When intermetallic Fe3Co2 in I4/mmm, tetragonal is calculated with r2SCAN, the permittivity at 633 nm (ε1) is -1.9 and the permittivity at 633 nm (ε2) is 17. We ran r2SCAN on intermetallic Mg2Zr in Cmcm, orthorhombic and found that its interband ε2 (0.5 eV) is 96, its interband ε2 (0.75 eV) is 72, its interband ε2 (1 eV) is 50, its interband ε2 (1.25 eV) is 37, its interband ε2 (1.5 eV) is 27 and its interband ε2 (2 eV) is 20. When strontium copper oxide (Sr3Cu2O7) in I4/mmm, tetragonal is calculated with r2SCAN, the nearest neighbours (Cu–O) is 1.89 Å and the nearest neighbours (Sr–O) is 2.50 Å. When AuOSbSc4 in Cmcm, orthorhombic is calculated with r2SCAN, the unscreened plasma energy of free electrons is 1.62 eV, the least unscreened plasma energy over polarisations is 1.13 eV, the lowest plasmon is 9.40 eV, the plasmonic quality −ε1/ε2 at 633 nm is 0.21, the sunlight absorbed by an opaque piece is 49 % and the daylight through a 10 nm film is 41 %. We ran r2SCAN on LaNa2S4Sb in Imma, orthorhombic and found that its electrons per atom (filled shells, S 3p) is 4.9 and its band centre from the valence band top (filled shells, S 3p) is -2.14 eV. We ran GW (G0W0 from r2SCAN) on AlO6TeY in P-31c, trigonal and found that its calculated least direct gap is 6.71 eV, its quasiparticle weight at valence top is 0.79, its quasiparticle weight at conduction bottom is 0.83, its calculated band gap with spin-orbit coupling is 6.60 eV and its calculated least direct gap with spin-orbit coupling is 6.71 eV. We ran r2SCAN+U on cerium nickel fluoride (CeNi2F8) in C2/m, monoclinic and found that its largest spin moment within a sphere is 1.77 μB. We ran r2SCAN+rVV10 on BiSe3Si in R-3, rhombohedral and found that its mean Bader charge (Bi) is 1.11 e, its mean Bader charge (Si) is 1.64 e and its mean Bader charge (Se) is -0.92 e. We ran r2SCAN+U on strontium manganite (SrMnO3) in C2/c, monoclinic and found that its energy above hull is 45 meV/atom and its density is 5.07 g/cm³. When FrSb2Te4 in P-1, triclinic is calculated with r2SCAN+rVV10, the volume is 38 Å³/atom. We ran r2SCAN+rVV10 on potassium silver yttrium bromide (KAgYBr6) in C2, monoclinic and found that its hole mass (along b) is 3.2 m_e, its hole mass (at 12° from the normal to the ab plane) is 14 m_e and its hole mass (at 12° from a) is 39 m_e. We ran HSE06 on lithium bismuth neptunium selenide (Li3Bi2NpSe6) in C2/m, monoclinic and found that its calculated least direct gap is 2.28 eV. When intermetallic YRhGa in Pnma, orthorhombic is calculated with r2SCAN, the elastic constant (C44) is 55.2 GPa, the elastic constant (C55) is 32.6 GPa and the elastic constant (C66) is 11.5 GPa. We ran r2SCAN on lithium tantalum oxide (Li3Ta12O31) in Pm, monoclinic and found that its electrons per atom (filled shells, Ta 5d) is 2.3, its band centre from the Fermi level (filled shells, Ta 5d) is -5.12 eV, its electrons per atom (filled shells, O 2p) is 4.9 and its band centre from the Fermi level (filled shells, O 2p) is -3.86 eV. When Zr2MoSi2 in P4/mbm is calculated with r2SCAN, the states at the Fermi level per eV per atom of its element (Zr 4d) is 0.30, the states at the Fermi level per eV per atom of its element (Mo 4d) is 0.68 and the states at the Fermi level per eV per atom of its element (Si 3p) is 0.075. When intermetallic BaPdGa4 in Pmma, orthorhombic is calculated with r2SCAN, the width of hyperbolic range is 0.00 eV and the mean interband ε2 from 800 to 2500 nm is 32.